Computed values

Task: estimate the HSE06 (relaxed in HSE06) result for interstitial fluorine in amorphous indium zinc oxide (In:Zn = 1:5) (at a site where it rests at charge -1 as a fluoride ion, with F bonded to Zn at 2.04 Å, Zn at 2.16 Å, Zn at 2.33 Å, Fermi level at the conduction band minimum, against ½F2) (remark: a learned potential made the glass; not checked against measurements; one site in one model).
Answer: E_form, charge state -1 -2.96 eV

Q: What does RPBE//rev-vdW-DF2 give for CH3C(ads) on Ru(10-11) (remark: the same calculation in rev-vdW-DF2 missed its lab check)?
A: The reaction energy of formation from gaseous CH4 and gaseous H2 is 1.20 eV.